Simulation summary

O_i–Nb_Hf in monoclinic HfO2 [P21/c] (charge -2, spin 1/2, about C1 symmetry, nucleus: Hf with 7 O at 2.03 to 2.33 Å, 3.41 Å from the atom with the most spin) was studied in PBEsol on HSE06 geometries (remark: hardly checked against measurements for such a metal; the isotropic part lacks core polarization), where its ¹⁷⁷Hf Fermi contact hyperfine interaction equals 9.96 MHz and its dipolar ¹⁷⁷Hf hyperfine coupling constant T (A∥ = a_iso + 2T) equals 0.38 MHz.

Within r2SCAN+rVV10 on r2SCAN geometries, cleavage fracture on a (100) plane decorated with Be_Mo substitutional defects in Mo [Im-3m] (2.52 Be per nm² or 1 per 4 primitive cells of the plane, neutral cell, cut between atomic planes 1.58 Å apart) (remark: not checked against measurements; r2SCAN probably overstates the clean faces' magnetism) is found to have a relaxed cleavage energy (sum over both faces) of 6.83 J/m^2.

Within ωB97M-V with measured sublimation enthalpies, the reaction Ir(C2H4)2(acac)(g) + 9/2 CH3OH(g) → Ir(s) + Hacac(g) + 9/2 HCHO(g) + 4 CH4(g) (Hacac: acetylacetone (enol), acac: acetylacetonate) (remark: this method missed its lab check) is found to have an enthalpy change of the reaction at 298 K of -0.34 eV.

The etch step *Ga + *NH2 + HF(g) + H2O(g) → *Ga-F + H2O(g) + NH3(g) (HF turning NH2 into NH3, with H2O as the proton's relay) on (10-10) surface of GaN with one NH2 bonded to each outermost gallium atom and one H to each outermost nitrogen atom (0.99 nm² cell) was studied in HSE06-D3(BJ)//r2SCAN+rVV10 (remark: not checked against measurements; a better way to the gas may need less), where its E_des (both gaseous products together) equals 0.47 eV.

S_O–Mg_Ga in beta-Ga2O3 [C2/m] (in its lowest form at each charge) was studied in r2SCAN (remark: the pair may not be bound; not checked against measurements), where its defect relaxation volume in charge state -1 at E_F = E_VBM equals 14.0 Å^3, its relaxation volume in charge state -1 with the Fermi level at the conduction band minimum equals 6.8 Å^3, its formation energy shift per percent of tensile biaxial (001) strain, q = -1, at E_F = E_V equals -148 meV/% and its formation energy strain slope, uniaxial tension ∥ [100], q = -1, E_F − E_VBM = 0 equals -13 meV/%.

Within r2SCAN + transition-state theory with a kT/h prefactor, a dangling-bond center As2O≡In• near the interface between HfO2 and an In-terminated InAs(001) substrate (0.3 Å into the InAs from interface 1, the upper cation-terminated (001) face of InAs against HfO2, total charge 0, reaction: In• + NH3 → In-NH2 + H) (remark: one path at one site in one model; the released atom ends up bonded, not free; not checked against measurements) is found to have a log10(k_reverse [s⁻¹]) at 125 °C, incl. ZPE of 2.5 and a log10(k_reverse [s⁻¹]) at 400 °C, incl. ZPE of 7.0.

An Al atom (bonded to 3 C, and to 3 W of the surface) of intact adsorbed AlMe3 on clean W(110) (coverage 0.88 per nm²) was studied in PBEsol ΔSCF on r2SCAN+rVV10 geometries (remark: not checked against measurements; at best metastable, as a reacted form is lower), where its core-level Al 2p3/2 binding-energy shift (relative to Al bonded to 3 C in gaseous AlMe3, after adding the adsorbate-free surface's work function) equals -2.23 eV.

Within LAK on r2SCAN geometries, an O atom (bonded to 4 Zn; 3.16 Å from the defect) at an O vacancy holding one H (charge +1; as H on metal; the missing O was bonded to 2 Ga and 1 Zn; nearest metals Ga at 1.7 Å, Zn at 2.0 Å, Ga at 2.9 Å, Zn at 3.1 Å and Ga at 3.4 Å) in amorphous Ga-Zn oxide (Ga:Zn = 1:5) (remark: such values missed their lab check; a learned potential made the glass) is found to have a NQCC C_Q for ¹⁷O of 2.11 MHz.

Within LAK on r2SCAN geometries, an In atom (bonded to 4 O; 3.92 Å from the defect) at an O vacancy holding one H (charge +1; as H on metal; the missing O was bonded to 3 In; nearest metals In at 1.9 Å, In at 2.3 Å, In at 2.6 Å, Zn at 3.3 Å and Zn at 3.3 Å) in amorphous InZnO_x (In/Zn = 1/1) (remark: such values missed their lab check, which had only other elements; a learned potential made the glass; includes a lasting rearrangement of the glass) is found to have an indium-115 quadrupolar coupling C_Q of 358 MHz.

Within rev-vdW-DF2, CF3C(O)2CC(CF3)O* → CF3C(O)CC(CF3)O* + O* on Rh(100) (remark: this method missed its lab check) is found to have an activation energy (E_a) relative to the adsorbed reactant state of 0.20 eV.

A C atom (in C2H5; bonded to 3 H and C; one of 2 alike) of the adsorbed product of the step ZnEt* → Zn* + Et* (earlier: ZnEt2 dissociates at its bond to Et) on bare Ge(100), with buckled dimers (p(2×2)) (coverage 0.78 per nm²) was studied in r2SCAN on r2SCAN+rVV10 geometries (remark: the product may have lower forms), where its ground-state QTAIM charge of C equals -0.04 e, its q_Bader(C) with the core hole (hole charge included) equals -1.09 e and its increase in the adsorbate's Bader electron population with the core hole (an overestimate of the charge transfer) equals 0.23.

V_Si–Zr_Si in alpha-quartz SiO2 (net spin 1 μB at charge -1 and 0 μB at charge -2) was studied in DD-r2SCAN (remark: the same atoms are lower as another defect; it has rearranged away from the named sites), where its mass-weighted lattice relaxation ΔQ between the -1 and -2 charge states equals 3.26 amu^½ Å and its ΔR_max between charge states -1 and -2 equals 0.25 Å.

The band of the O-H stretch of OH bonded to two Al (the lower in wavenumber of 2 such; one mode per cell) at the reacting site before the step O-H* + Si(nPr)Cl3 → O-Si(nPr)Cl2* + HCl on hydroxylated (0001) surface of α-Al2O3 at a bridging OH coverage of 15.3 nm⁻² (1.4 nm² cell) was studied in PBEsol (remark: not checked against measurements), where its IR intensity per cell with the field normal to the surface equals 6.7 km/mol.

the aqueous cleavage of the Zn-O bond of Zn(OH)(H2O)2-OGa(OH)2(H2O) (a cluster model of an oxide of In, Ga, Zn or Sn, such as IGZO or ITO) by HF with H3O⁺ (3 further explicit waters, etchant at 1 mol/L, its parts already together, an alternative to the lowest path found, a path on which the metal first binds the new group) was studied in ωB97M-V/SMD//B3LYP-D4 (remark: this method missed its lab check; the metal has fewer neighbors than in many solids, so may react far more easily than its film; the metal may hold too few waters; ωB97M-V's barriers on metals are below measured ones; forms with a further bridge, which can be much lower, were left out), where its Δ‡G at 25 °C (greatest increase from the reactants or any preceding local minimum) equals 35.2 kJ/mol.

B at a subsurface interstitial site of Nb(110) (1.6 B atoms/nm², most stable site up to 2.15 Å deep) was studied in rev-vdW-DF2, where its B local vibrational mode (LVM) frequency, lowest of three, host frozen equals 525 cm⁻¹, its intermediate frequency among the three frozen-host vibrational modes of the boron atom equals 533 cm⁻¹ and its highest of the three vibrational frequencies of B (host atoms fixed) equals 716 cm⁻¹.

the reaction Si3H8* → SiH3SiHSiH3* + H* on Si-terminated tetragonal MoSi2(112) precovered with 2.4 (CH3)3CN per nm² (1.65 nm² cell) was studied in optB88-vdW//rev-vdW-DF2 (remark: the same calculation in rev-vdW-DF2 missed its lab check on clean surfaces' barriers; the layer rearranges into a higher form than its reference, and a lower one may exist; the barrier may be too low, as DFT didn't follow the whole path), where its E_TS − E(separately adsorbed products) equals 1.63 eV.

A Ga atom (bonded to 4 O; 3.13 Å from the defect) at an O vacancy holding two H (charge 0; as two H on metals; the missing O was bonded to 1 In and 2 Ga; nearest metals Ga at 2.0 Å, Ga at 2.2 Å, In at 2.3 Å, Ga at 2.8 Å and Ga at 3.5 Å) in amorphous InGaO_x (In/Ga = 1/2) was studied in LAK on r2SCAN geometries (remark: such values missed their lab check; a learned potential made the glass), where its ⁷¹Ga quadrupole coupling constant (C_Q) equals 25.8 MHz.

Within PBEsol on rescaled r2SCAN geometries, a free-standing (11-20) slab, 1.2 nm thick, of Ni2Al3 intermetallic [P-3m1] (6 atomic layers) (remark: not checked against measurements) is found to have an energy per atom relative to the bulk crystal at 0 K of 0.264 eV per atom and a (E − E_bulk)/A at 0 K (A the nominal surface area) of 1.88 J/m^2.

Within r2SCAN, a Zn atom (bonded to 4 O; 3.49 Å from the defect) at interstitial H (charge -1; as a hydroxyl; nearest metals In at 2.6 Å, In at 2.8 Å, In at 2.8 Å, In at 2.8 Å and In at 3.2 Å) in amorphous In-Zn oxide (In:Zn = 2:1) (remark: such values missed their lab check; a learned potential made the glass; it may ionize in a larger cell; metals trap two of the electrons, and in HSE06 such forms are almost never as stable as charge +1; includes a lasting rearrangement of the glass) is found to have a QCC C_Q for Zn-67 of 27.2 MHz and an EFG asymmetry parameter η of 0.55.

The band of the symmetric Ge-H stretch of GeH3 bonded to Ge (one mode per cell) at the reacting site after the step GeH4(g) → GeH3* + H* (at two bonded surface atoms (bare Ge and bare Ge)) on Si(110) surface with all other sites capped by H (1.3 nm² cell) was studied in PBEsol (remark: not checked against measurements; the product may have lower forms; rough, from few k-points), where its integrated IR absorption intensity per cell, summed over both in-plane polarisations equals 3.2 km/mol.

Within transition-state theory with Eckart tunneling on ωB97M-V//ωB97X-D3(BJ), the oxidative addition reaction Ir(Me-amd)(CO)2(g) + CH4(g) → IrH(Me-amd)(CH3)(CO)2(g) (Me-amd: N,N'-dimethylacetamidinate) (remark: this method missed its lab check on rates; may be far slower at low pressure) is found to have a log10 of the bimolecular rate constant in cm³/(molecule·s) at 100 °C (high-pressure limit) of -33.6, a log10 of the bimolecular rate constant in cm³/(molecule·s) at 200 °C (high-pressure limit) of -29.2, a log10 of the bimolecular rate constant in cm³/(molecule·s) at 300 °C (high-pressure limit) of -26.3 and a log10 of the bimolecular rate constant in cm³/(molecule·s) at 400 °C (high-pressure limit) of -24.2.

A Zn atom (bonded to 4 O; 3.88 Å from the defect) at an O vacancy with one H 3.0 Å away (charge -1; as H on metal; the missing O was bonded to 1 In and 3 Zn; the metals nearest to the vacant site are Zn at 1.4 Å, Zn at 1.5 Å, In at 2.1 Å, Zn at 2.5 Å and Zn at 3.2 Å) in amorphous InZnO_x (In/Zn = 1/3) was studied in r2SCAN (remark: such values missed their lab check; a learned potential made the glass; it may ionize in a larger cell; metals trap two of the electrons, and in HSE06 such forms are almost never as stable as charge +1), where its QCC C_Q for Zn-67 equals 20.9 MHz and its EFG asymmetry parameter η equals 0.73.

rock salt ZnO with Li on 4.17% of the cation sites and Al on 4.17% of the cation sites (stress-free, one quasi-random Zn44Li2Al2O48 cell) was studied in PBEsol (remark: the same calculation in r2SCAN+rVV10 missed its lab check), where its total energy difference with respect to the wurtzite phase equals 193.7 meV per formula unit.

Within r2SCAN+rVV10, clean 4H-SiC(11-20) after uptake of 14.9 HF/nm² (1.07 nm² cell) (remark: a rebuilt layer, which a real surface needn't reach) is found to have a number of severed backbonds in the slab cell of 14.

The point defect C_i in antimonselite (Sb2Se3) was studied in DD-RSH-CAM (remark: a lower state may be missing; this method missed its lab check), where its highest stable charge q equals 4 e and its lowest stable defect charge state equals -2 e.

Within ωB97M-V/SMD//B3LYP-D4 with no outer waters, the aqueous conversion of [Bi(NH2OH)2(H2O)6]³⁺ (distorted dodecahedral, singlet, ligand bound by 2 O on N, protonated at amine N ×2) to [Bi(NH2OH)2(H2O)5]³⁺ (capped trigonal prismatic, singlet, ligand bound by 2 O on N, protonated at amine N ×2) (balanced by liquid water; ligand, in any protonation state: hydroxylamine) (remark: not checked against measurements) is found to have a standard Gibbs free energy change at 25 °C of -5.8 kJ/mol.

an intermediate species in the vapor-phase ligand exchange of Zr(CH3)2F2 with Al(CH3)3 producing Zr(CH3)3F and Al(CH3)2F (singlet, with both the old and the new bonds) was studied in ωB97X-D3(BJ), where its scissile Zr–F bond distance equals 2.17 Å, its bond order (Mayer) of the Zr–F bond broken on going from reactants to products equals 0.36, its scissile Al–C bond distance equals 2.07 Å, its bond order (Mayer) of the Al–C bond broken on going from reactants to products equals 0.71, its Zr-C bond distance (bond that forms during the reaction) equals 2.49 Å and its Zr–C Mayer BO (bond made in the reaction) equals 0.43.

An ordered monolayer of the thiol C10H5F17S (R-SH → RS* + ½ H2, R = 1H,1H,2H,2H-perfluorodecyl) on clean Ta-terminated θ-TaN(0001) (2.69 molecules per nm², 1 per cell) was studied in optB88-vdW on rev-vdW-DF2 geometries (remark: not checked against measurements; the uncoated surface has a lower, rebuilt form), where its energy change per molecule on reaction of the gas with the uncoated surface (negative if energy is released) equals -4.00 eV.

a free-standing (101) film of 6 cation layers cut from tetragonal (P42/nmc) Hf0.5Zr0.5O2 (indexed on a 3.6 × 3.6 × 5.2 Å cell, Hf and Zr in alternate planes, bare, doped with 1 Zn for Hf and 1 O vacancy per 45 Å² cell, dopants in the second cation layer) was studied in r2SCAN+rVV10 (remark: not checked against measurements; the doped film is only metastable), where its site-averaged zinc effective coordination number equals 5.7, its mean Zn–ligand bond length equals 2.150 Å, its mean Bader charge q_B of zinc equals 1.40 e, its minimum distance between Zn and the oxygen vacancy equals 4.21 Å and its average change in bond vectors far from the dopants equals 0.01 Å.

gaseous Cr(C6H6)(CO)3 (name: (benzene)tricarbonylchromium) was studied in G0W0@ωB97X-D3(BJ)//ωB97X-D3(BJ) (remark: not checked against measurements), where its binding energy of occupied level 7, counted from the highest, with levels of like energy grouped equals 15.0 eV, its binding energy of occupied level 8, counted from the highest, with levels of like energy grouped equals 15.4 eV, its binding energy of occupied level 9, counted from the highest, with levels of like energy grouped equals 15.7 eV, its binding energy of occupied level 10, counted from the highest, with levels of like energy grouped equals 15.8 eV, its binding energy of occupied level 11, counted from the highest, with levels of like energy grouped equals 16.7 eV and its binding energy of occupied level 12, counted from the highest, with levels of like energy grouped equals 17.8 eV.

Within binary-encounter-Bethe (BEB) theory on G0W0 levels//ωB97X-D3(BJ), gaseous Mo(CO)4(py) (name: tetracarbonyl(pyridine)molybdenum) (remark: not checked against measurements) is found to have a total electron impact ionisation cross-section at 50 eV of 30.0 Å², a total electron impact ionisation cross-section at 70 eV of 32.2 Å², a total electron impact ionisation cross-section at 100 eV of 31.9 Å², a total electron impact ionisation cross-section at 200 eV of 26.0 Å², a total electron impact ionisation cross-section at 500 eV of 15.7 Å² and a total electron impact ionisation cross-section at 1000 eV of 9.60 Å².

A Ga atom (with a share of the trapped electrons; neighbours O at 1.86, 1.91 and 1.92 Å; nearest metal Zn at 2.41 Å; 1.97 Å from the defect) at an O vacancy (charge 0; the missing O was bonded to 2 In, 1 Ga and 1 Zn; nearest metals Zn at 1.7 Å, Ga at 2.0 Å, In at 2.4 Å, In at 2.6 Å and Ga at 3.2 Å) in amorphous In-Ga-Zn-O (In:Ga:Zn = 4:1:1) was studied in HSE06 ΔSCF on r2SCAN geometries (remark: not checked against measurements; a learned potential made the glass), where its Ga 2p binding energy relative to the average for gallium in the defect-free film equals -0.94 eV.